Computed values

compound & symmetry & case & expt. & method & remark & enthalpy of formation [eV per atom] \\
\hline
HfGeO$_4$ & P2/c, monoclinic & - & - & MACE-MPA-0 (machine-learned potential) & - & -2.7 \\
NbTaScYO$_8$ & C2, monoclinic & - & - & WC & doubtful: it includes the strain energy of another functional's geometry & -3.2 \\
ordered Al$_{0.5}$Ga$_{0.5}$Cl$_3$ & C2, monoclinic & - & - & LDA & - & -1.7 \\
R-Nb$_2$O$_5$ & C2/m, monoclinic & - & Nb2O5 (phase not stated): formation enthalpy -463.2 kcal/mol, or -2.869 eV/atom (298 K) & PBE & - & -2.7 \\
Nb$_3$Ta$_2$HfN$_6$ & Cm, monoclinic & - & - & r2SCAN & doubtful: it includes the strain energy of another functional's geometry & -1.3 \\
K2Ba3Sr2Ca & R3m & - & - & PET-OMAD-S (machine-learned potential) & - & 0.1 \\
MoP$_2$ & C2/m, monoclinic & - & - & PBE & doubtful: it includes the strain energy of another functional's geometry & -0.5 \\
Al3GaPN3 & P63mc & - & - & PET-MAD-S 1.6+D3(BJ) (machine-learned potential) & - & -1.1 \\
SnMgTiTe4 & R3m & - & - & rev-vdW-DF2 & doubtful: it includes the strain energy of another functional's geometry & -0.5 \\
In2Ga2Al2SbAs5 & C2 & - & - & PBEsol & - & -0.3 \\
Nb4FeSe8 & C2/m & sheet, 1 layer & - & PET-OMat-S (machine-learned potential) & doubtful: it includes the strain energy of another functional's geometry & -0.8 \\
NbTaYLaO$_8$ & C2, monoclinic & - & - & LAK & doubtful: it includes the strain energy of another functional's geometry & -3.6 \\
Zr$_4$PbSnBa$_2$O$_{12}$ & Amm2, orthorhombic & - & - & r2SCAN & - & -3.2 \\
CrI$_3$ & - & two-dimensional (2D) nanosheet & - & SevenNet-l3i5 (machine-learned potential) & - & -0.5 \\
BaPbHfSnO6 & I-4 & - & - & SevenNet-0 (machine-learned potential) & - & -2.4 \\
Ga$_2$InN$_3$ & Cm, monoclinic & - & - & LDA & doubtful: it includes the strain energy of another functional's geometry & -0.5 \\
Sn$_3$TiZrSe$_{10}$ & Cm, monoclinic & - & - & LDA & doubtful: it includes the strain energy of another functional's geometry & -0.6 \\
NbSe$_2$ & P6$_3$/mmc, hexagonal & - & - & PBE & doubtful: it includes the strain energy of another functional's geometry & -0.9 \\
Fe$_2$As & P4/nmm, tetragonal & - & - & r2SCAN & doubtful: it includes the strain energy of another functional's geometry & 0.1 \\
SnZrS$_2$Se$_2$ & Pm, monoclinic & two-dimensional (2D) nanosheet, 1L nanosheet & - & MACE-MPA-0+D3(BJ) (machine-learned potential) & - & -0.8 \\
Nb$_3$S$_2$O$_2$ & Pm, monoclinic & - & - & PBE & - & -1.5 \\
W$_3$ZrHf$_2$N$_6$ & P3, trigonal & - & - & r2SCAN & - & -1.2 \\
Ru$_5$NbTi$_4$ & P4/m, tetragonal & - & - & MACE-MPA-0 (machine-learned potential) & - & -0.7 \\
LuOF & R-3m & - & - & r2SCAN & - & -4.2 \\
ZnNaAs & P4/nmm, tetragonal & - & - & PBEsol & - & -0.4 \\
Li3NbTe2S2 & Cmm2 & - & - & PBE & - & -1.0 \\
TaHfN$_2$ & P$\bar{6}$m2, hexagonal & - & - & PBE & - & -1.4 \\
AlBNSb & P3m1, trigonal & - & - & PBEsol & - & -0.2 \\
ordered TaAs$_{0.5}$P$_{0.5}$ & Imm2, orthorhombic & - & - & r2SCAN & - & -0.8 \\
ZnCd3O4 & Pm-3m & - & - & PBE+D3(BJ) & doubtful: it includes the strain energy of another functional's geometry & -1.1 \\
rock-salt BiY & - & - & formation enthalpy -44 kcal/mol (NaCl type) & PET-OMat-S (machine-learned potential) & - & -0.9 \\
Cd$_3$F$_2$Cl$_4$ & I4/mmm, tetragonal & - & - & SevenNet-0 (machine-learned potential) & - & -1.4 \\